DFT results

r²SCAN predicts that an O vacancy in amorphous InGaZnO4 (mean over O sites bonded to 3 Ga) (remark: a learned potential made the glass; not checked against measurements) has a relative site energy versus the average O site (q = +2) of 0.05 eV.

r²SCAN+rVV10 gives the reaction HfCp(OMe)3 → Hf(C5H5)(OMe)2* + OMe* (with one of the surface's OH pulled off it and onto the Hf; HfCp(OMe)3 = (cyclopentadienyl)trimethoxohafnium) on hydroxylated monoclinic ZrO2(-111), with 4.5 bridging OH per nm² (1.33 nm² cell) a Bader charge of the reacting Zr atom at the transition state of 2.68 e and a Bader charge of the reacting Hf atom at the transition state of 2.57 e.

transition-state theory on optB88-vdW//r²SCAN+rVV10 gives the reaction Mo(cht)(CO)3 → Mo(cht)(CO)2* + CO (Mo(cht)(CO)3 = tricarbonyl(cycloheptatriene)molybdenum) at a full inhibitor layer of (dimethylamino)trimethylsilane (bound by SiMe3(NMe2) + H* → SiC3H9* + C2H7N; 2.8 per nm²), less one molecule per cell, on amorphous SiO2 with 4.1 OH per nm² (1.45 nm² cell, gas at 10 Pa) (remark: not checked against measurements; one patch of a glass that a learned potential made; the slab has a lower form; with estimated vibrations) a log10 of the desorption rate constant of the gaseous product in s⁻¹ at 250 °C of 12.8.

r²SCAN+rVV10 predicts that an adatom of B on free-standing monolayer 2H-MoS2 (remark: the same atoms are lower as another defect; not checked against measurements) has a binding energy of the free neutral atom to the sheet (positive if bound) of 2.82 eV.

PBEsol + defect scattering theory gives a Si_{Rh} center in RhSi (space group Pnma, No. 62) (remark: not checked against measurements; only the initial slope, as a whole at.% may add far less) an orientationally averaged specific residual resistivity (dilute limit) of 164 μΩ cm per at.%.

PBE0-D3(BJ)//ωB97X-D3(BJ) predicts that the polar dissociation of an isolated POF molecule to PO⁺ and F⁻ by electron impact (remark: not checked against measurements) has a 0 K thermochemical threshold energy of 10.87 eV.

transition-state theory on r²SCAN+rVV10 (no better than guessing on published processes) predicts that the initial uptake of MoOCl4 with no inhibitor on bare Mo(110) surface versus a methylated amorphous SiO₂ surface used to model SiOCH, with 2.8 Si-CH₃ and 1.4 OH per nm² (precursor at 10 Pa) (remark: this method missed its lab check on sticking probabilities; first steps on ideal surfaces, not a film's selectivity; one patch of a glass that a learned potential made; the slab may have a lower form; this approach missed its lab check on selectivity; uptake on Mo(110) may be too high) has a log10 of the ratio of the uptake rate on Mo(110) to that on SiOCH at 250 °C of 3.5, a log10 of the ratio of the uptake rate on Mo(110) to that on SiOCH at 400 °C of 3.8 and a log10 of the ratio of the uptake rate on Mo(110) to that on SiOCH at 550 °C of 3.9.

ωB97M-V/C-PCM//B3LYP-D4 predicts that the aqueous reaction of water with the Sc₂O₃ model cluster Sc(OH)₂(H₂O)-OSc(OH)₂(H₂O) that breaks the Sc–O bond (3 further explicit waters, in pure water, hydrolysis) (remark: this method missed its lab check; the metal has fewer neighbors than in many solids, so may react far more easily than its film; the metal may hold too few waters; ωB97M-V's barriers on metals are below measured ones; forms with a further bridge, which can be much lower, were left out) has a Gibbs free energy of activation ΔG‡ at 25 °C for the greatest climb from the reactants or any previously reached minimum of 47.7 kJ/mol and a base-10 logarithm of the per-bond Eyring rate (s⁻¹) in neat water at 25 °C of 4.4.

HSE06 on r²SCAN geometries gives an O atom (bonded to 3 In and 1 Ga; 3.65 Å from the defect) at interstitial H (charge -1; as a hydroxyl; nearest metals In at 2.6 Å, Ga at 2.6 Å, In at 2.8 Å, In at 2.8 Å and In at 3.1 Å) in amorphous InGaO_x (In/Ga = 3/1) (remark: such values missed their lab check; a learned potential made the glass; it may ionize in a larger cell; metals trap two of the electrons, and in HSE06 such forms are almost never as stable as charge +1; includes a lasting rearrangement of the glass) an oxygen-17 quadrupolar coupling C_Q of 2.32 MHz.

r²SCAN gives an In atom (with a share of the trapped electrons; neighbours O at 2.14, 2.20, 2.20, 2.23 and 2.31 Å; nearest metal Zn at 3.02 Å; 4.45 Å from the defect) at interstitial H (charge -1; as a hydroxyl; nearest metals Zn at 2.3 Å, Zn at 2.4 Å, In at 2.7 Å, Zn at 2.7 Å and Zn at 2.8 Å) in amorphous InZnO_x (In/Zn = 1/3) (remark: a learned potential made the glass; it may ionize in a larger cell; metals trap two of the electrons, and in HSE06 such forms are almost never as stable as charge +1) a change in s-orbital occupation in the atomic sphere relative to the same atom in the defect-free structure of 0.05.

HSE06 gives Auᵢ migration in HfO₂ (space group Pca2₁, No. 29) (path: the lowest for long-range travel along one line, charge +3) (remark: a rival form or path lies close; not checked against measurements) a minimum eigenvalue of ΔPij = Pij(saddle) − ⟨Pij(ground state)⟩, averaged over orientations, P being the elastic dipole tensor (positive for expansion) of -17.4 eV, an intermediate principal value of the saddle-point elastic dipole tensor relative to the orientation-averaged ground state (positive = expansive) of -0.5 eV and a maximum eigenvalue of the elastic dipole difference P_saddle − ⟨Pgs⟩, with ⟨ ⟩ the average over orientations (positive = expansive) of 19.5 eV.

LAK on r²SCAN geometries gives a Ga atom (bonded to 4 O; 2.98 Å from the defect) at interstitial H (charge -1; as a hydroxyl; nearest metals In at 2.4 Å, Ga at 2.5 Å, In at 2.5 Å, In at 2.7 Å and Ga at 3.0 Å) in amorphous In-Ga oxide (In:Ga = 1:1) (remark: such values missed their lab check; a learned potential made the glass; metals trap two of the electrons, and in HSE06 such forms are almost never as stable as charge +1; includes a lasting rearrangement of the glass) a ⁷¹Ga quadrupolar coupling constant C_Q of -13.4 MHz.

TASK predicts that a stack of pseudomorphic Si0.5Ge0.5 on Si(001) (interface 2) (remark: not checked against measurements) has a conduction band offset (CBM of Si less that of Si0.5Ge0.5) of -0.20 eV.

r²SCAN+rVV10 predicts that rutile TiO2 with 1 Al for Ti and 1 F for O in 8 formula units (lowest arrangement found, (001) film at 0% biaxial strain, space group Cm) (remark: not checked against measurements) has a Ti effective coordination number of 5.7, a maximum atomic displacement of Ti relative to its ideal position of 0.22 Å, a maximum atomic displacement of O relative to its ideal position of 0.08 Å and a maximum atomic displacement of F relative to its ideal position of 0.09 Å.

r²SCAN-D4//ωB97X-D3(BJ) predicts that the protolytic elimination of HF from TaF₅ + HCl to form TaClF₄ in the gas phase (remark: the same calculation in ωB97M-V missed its lab check on activation energies; the saddle lies below the separated products) has a ΔH‡ (298 K, singlet path, vs. separated reactants) of 5.4 kJ/mol.

PBE0-D3(BJ)//ωB97X-D3(BJ) predicts that the formation of the CO⁺/AlCl₃⁻ ion pair in electron collisions with free AlCl₃(CO) molecules (remark: not checked against measurements) has a 0 K thermochemical threshold energy of 13.09 eV.

RPBE//r²SCAN+rVV10 gives the reaction SiH2Cl2(g) → SiHCl2* + H* (dissociative adsorption) at the two atoms of one dimer (bare Ge and bare Ge) on Ge(001)-(2×1):H surface, apart from the reacting sites (2.56 nm² cell) (remark: r2SCAN+rVV10 missed its lab check on barriers) an Ea from the adsorbed state of 0.52 eV, a ΔE‡ measured from the infinitely separated reactants of 0.73 eV, a barrier for the reverse reaction of 1.61 eV and an overall reaction barrier, maximum energy rise from any state to a subsequent state of 0.73 eV.

ωB97M-V/SMD//B3LYP-D4 gives the second transition state of H₂SO₄-aided water attack on the silicon nitride model cluster Si(NH₂)₃-N(SiH₃)₂ in aqueous solution (Si–N cleavage pathway) (3 further explicit waters, etchant at 1 mol/L, its parts already together, associative path; at this point: H transfer) a Si-N WBO (bond to leaving group) of 0.73, an intrinsic atomic orbital partial charge on the central silicon atom of 1.72 e and an IAO atomic charge on the departing N atom of -1.33 e.

r²SCAN + Boltzmann transport with electron-phonon scattering predicts that L12 Cu3Au (space group Pm-3m) (remark: this method missed its lab check) has an electron-phonon resistivity ρe-ph at T = 295 K of 3.10 micro-ohm cm and a phonon-limited electron mean free path at 295 K, calculated as ρλ divided by the phonon-limited resistivity of 29.7 nm.

ωB97X-D3(BJ) gives the transition state of the gas-phase reaction Al(CH3CH(CH3)O)(CH3)2 + HOSiH2OSiH2OH → Al(OSiH2OSiH2OH)(CH3CH(CH3)O)(CH3) + CH4 (singlet path; second reactant: a molecular model of a pair of neighbouring silanols; surface modeled: silica) a modulus of the imaginary frequency ω‡ of 1266 cm-1, an Al–H distance for the extra bond between the two reactants of 1.81 Å, a MBO(Al–H) for the additional bond between reactants 1 and 2 of 0.17 and a sum of Hirshfeld charges on the atoms of the first reactant of 0.11 e.

rev-vdW-DF2 predicts that Ag_6 on monolayer h-BN (lowest form found, unreacted with the surface) (remark: the same calculation in r2SCAN+rVV10 missed its lab check) has an island binding energy per atom with respect to well-separated adatoms (> 0 if bound) of 1.40 eV, a ΔE per atom relative to bulk metal of 1.18 eV, an Eb/n relative to isolated gas-phase atoms (positive = bound) of 1.59 eV, an energy to split into supported clusters of 4 and 2 atoms of 1.92 eV and an energy to split into supported clusters of 3 and 3 atoms of 3.00 eV.

scalar-relativistic LDA predicts that a single gas-phase pair of neutral Xe and Ir atoms (lowest electronic state found, relative to the separate atoms) (remark: not checked against measurements; lacks spin-orbit coupling, which matters here) has an energy relative to the separated atoms at R = 1.2 Å of 134.9 eV, an energy relative to the separated atoms at R = 1.3 Å of 86.47 eV, an energy relative to the separated atoms at R = 1.4 Å of 55.10 eV, an energy relative to the separated atoms at R = 1.5 Å of 34.88 eV, an energy relative to the separated atoms at R = 1.6 Å of 21.76 eV and an energy relative to the separated atoms at R = 1.8 Å of 7.753 eV.

ωB97M-V//ωB97X-D3(BJ) predicts that bond cleavage in isolated MnI(CO)₃⁻ giving MnI(CO)₂⁻ + CO (remark: not checked against measurements; the double hybrid and the other functionals disagree; spin-contaminated) has an energy of dissociation at 0 K of 0.89 eV.

r²SCAN+rVV10 predicts that the reaction HBpin → C6H12BO2* + H* (by C-H scission; HBpin = pinacolborane) on clean W(110) surface (1.13 nm² cell) (remark: this method missed its lab check on barriers) has an activation barrier relative to the adsorbed state of 0.60 eV and a transition-state level, with the zero of energy at the separated reactants of -1.67 eV.

r²SCAN predicts that 1T-TiSe₂ (r2SCAN structure) (remark: without dispersion, so weakly bound layers or chains may lie too far apart; it has a gap, or nearly one, in some functional, so may be no metal; the lattice has imaginary phonons at 295 K in one or more functionals) has an a-axis ρ₀λ figure of merit in the constant-mean-free-path approximation of 64.5 ×10⁻¹⁶ Ω m², a (ρ₀λ)_c, constant mean free path of 430 ×10⁻¹⁶ Ω m² and a ρλ (constant λ, from direction-averaged σ) of 90.0 ×10⁻¹⁶ Ω m².

PBE0-D3(BJ) predicts that the gas-phase reaction WBr4 + H2 → WHBr3 + HBr (remark: not checked against measurements) has a 298 K reaction enthalpy of 108.0 kJ/mol and a reaction entropy at 298 K and 1 bar of 45 J/(mol K).

HSE06 on r²SCAN geometries gives a Ga atom (bonded to 4 O; 3.41 Å from the defect) at an O vacancy (charge 0; the missing O was bonded to 4 In; nearest metals In at 1.7 Å, In at 2.3 Å, In at 2.6 Å, In at 2.7 Å and Ga at 3.4 Å) in a-In–Ga–Zn–O with cation ratio In:Ga:Zn = 10:1:1 (remark: such values missed their lab check; a learned potential made the glass; it may ionize in a larger cell) a ⁷¹Ga quadrupolar coupling constant C_Q of 10.4 MHz.

r²SCAN with spin–orbit coupling predicts that Ca₂AgSi₃ (space group Fmmm, No. 69) (r2SCAN structure, axes a < b < c) has a ballistic conductance per unit area across the (001) plane of 0.104 ×10¹⁵ S/m², a ballistic conductance per unit area across the (100) plane of 0.146 ×10¹⁵ S/m², a ballistic conductance per unit area across the (010) plane of 0.0868 ×10¹⁵ S/m², a ballistic conductance per unit area across the (110) plane of 0.117 ×10¹⁵ S/m², a ballistic conductance per unit area across the (101) plane of 0.133 ×10¹⁵ S/m² and a ballistic conductance per unit area across the (011) plane of 0.0945 ×10¹⁵ S/m².

ωB97X-D3(BJ) gives the gas-phase reaction HfI4 + cyclo[OSiH2OSiH2OSiH2OSiH2] → Hf(OSiH2OSiH2OSiH2OSiH2I)I3 (second reactant: a molecular model of a siloxane ring of four Si; surface modeled: silica) (remark: another of the model's groups binds in the highest saddle, which may lie too low) a Δ‡S at 298 K and 1 bar (singlet PES, referenced to separated reactants) of -208.8 J/(mol K) and a ZPVE term in the enthalpy barrier for the singlet channel with respect to infinitely separated reactants of 3.2 kJ/mol.

optB88-vdW//rev-vdW-DF2 predicts that H atom transfer from adsorbed SiHI to the Si-terminated CoSi₂(111) surface, leaving SiI* (remark: the same calculation in rev-vdW-DF2 missed its lab check) has an activation barrier relative to the adsorbed reactant of 0.75 eV.

harmonic transition-state theory on optB88-vdW//rev-vdW-DF2 predicts that the reaction C2H2* + O* → CHC* + OH* on Pt(111) (remark: the same calculation in rev-vdW-DF2 missed its lab check on barriers) has a log10(kf/s⁻¹) at 200 °C, per site at unit coverages of -1.2, a log10(kf/s⁻¹) at 300 °C, per site at unit coverages of 1.4, a log10(kf/s⁻¹) at 400 °C, per site at unit coverages of 3.2 and a log10 of the reverse rate coefficient in s⁻¹ per surface site at 300 °C, for unit coverages of the reacting species of 6.8.

RPBE//rev-vdW-DF2 predicts that the reaction Ru(cymene)(tmm)* → Ru(cyclo[C(CH(CH3)2)CHCHC(CH2)CHCH])(tmm)* + H* on Ru(0001) precovered with 5.0 H per nm² (1.59 nm² cell, cymene: p-cymene, tmm: trimethylenemethane) (remark: the search may have missed a lower arrangement of the layer) has a ΔEa,app (covered − clean), with gas-phase reference states of 0.11 eV.